First-principles data

Within r²SCAN with HSE06 band edges, Ca on Ti's site in CaTiTeO6 (P312) (remark: further charges may be stable) is found to have a 0–0 transition energy for electron capture starting from charge state -1 of 2.05 eV, a Franck–Condon relaxation energy on electron trapping by the -1 charge state of 1.31 eV, an average phonon energy ⟨ħω⟩ for electron trapping at a defect of charge -1 of 58 meV, a lower bound on the Huang–Rhys factor S for electron capture in charge state -1 of 22.4, a classical barrier for nonradiative electron capture in the -1 charge state of 0.11 eV and a luminescence band maximum for radiative capture of an electron by the defect with charge -1 of 0.74 eV.
A Ni atom occupying a Ge lattice site in chalcopyrite BeGeAs2 was studied in r²SCAN with HSE06 band edges, where its zero-phonon energy for hole capture at a centre of charge -2 equals 0.94 eV, its Franck–Condon relaxation energy on hole trapping by the -2 charge state equals 0.13 eV, its mean phonon energy ħω for hole capture at q = -2 equals 26 meV, its HR factor S, lower limit (h⁺ capture, charge state -2) equals 5.1, its classical NMP hole-capture barrier (initial charge state -2) equals 1.22 eV and its PL band maximum ħω_max for radiative capture of a VBM hole in charge state -2 equals 0.81 eV.